Computed values

We ran DFT (PBEsol) on Rb2GaF5 in P4/mmm, No. 123 (remark: doubtful) and found that its hole eff. mass (directional harmonic avg.) is 4.623 mₑ.

When Sc3Y2GaN6 in P-6m2, No. 187 is calculated with OFR2, the hole eff. mass (directional harmonic avg.) is 0.353 mₑ.

We ran vdW-DF-cx on Sc2InAlN4 in R3m, No. 160 and found that its hole eff. mass (directional harmonic avg.) is 0.612 mₑ.

When Cs2TaSBr5 in I4mm is calculated with rev-vdW-DF2 (remark: doubtful), the hole eff. mass (directional harmonic avg.) is 1.367 mₑ.

When Gd3GaO6 in Cm, No. 8 is calculated with DFT (PBEsol) (remark: doubtful), the hole eff. mass (directional harmonic avg.) is 1.524 mₑ.

We ran r2SCAN+SOC on Ag2Cu2TiSe4 in I-42m, No. 121 and found that its hole eff. mass (directional harmonic avg.) is 0.776 mₑ.

We ran HSE06 hybrid DFT on SbGaS3 in R3c and found that its hole eff. mass (directional harmonic avg.) is 0.583 mₑ.

When BeZnS2 in Pmc2_1, No. 26 is calculated with DFT (PBEsol), the hole eff. mass (directional harmonic avg.) is 0.574 mₑ, the polycrystalline shear modulus in the Voigt-Reuss-Hill approximation is 46.23 GPa, the VRH-averaged elastic modulus E is 117.9 GPa, the E − E(P-4m2) is -6.84 meV/atom and the Poisson's ratio from the Hill-averaged bulk and shear moduli is 0.275.

When Al4Si4As3P in Cm, No. 8 is calculated with rev-vdW-DF2, the hole eff. mass (directional harmonic avg.) is 0.251 mₑ.

We ran r2SCAN+D4 on Fr4Na4Te3Se in I4mm, No. 107 and found that its hole eff. mass (directional harmonic avg.) is 0.966 mₑ.

We ran DFT-LDA on SrCaCl4 in P4/mmm (1 + 1 superlattice) (remark: doubtful) and found that its hole eff. mass (directional harmonic avg.) is 0.932 mₑ.

When ZnIn2SnO6 in R-3 is calculated with r2SCAN meta-GGA, the hole eff. mass (directional harmonic avg.) is 1.559 mₑ.

When K2PtF4Cl2 in I4/mmm, No. 139 is calculated with r2SCAN meta-GGA (remark: doubtful), the hole eff. mass (directional harmonic avg.) is 2.169 mₑ.

When BeMg3SeTe2S in Cm is calculated with r2SCAN meta-GGA (remark: doubtful), the hole eff. mass (directional harmonic avg.) is 0.616 mₑ.

When Na2CdZn3AlGaTe8 in P1, No. 1 is calculated with optPBE-vdW, the hole eff. mass (directional harmonic avg.) is 0.326 mₑ.

We ran r2SCAN meta-GGA on BaSrNBr in R3m, No. 160 (remark: doubtful) and found that its hole eff. mass (directional harmonic avg.) is 7.653 mₑ.